Simulation summary

With r2SCAN, we obtain for Ca$_2$YC$_6$ (space group Immm, orthorhombic) a magnetization M of 0.00 Bohr magnetons per atom.